When RuWO$_{5}$ (C2/c) is calculated with r2SCAN meta-GGA, the avg. NN distance at the Ru site (5 neighbors) is 2.007 Å.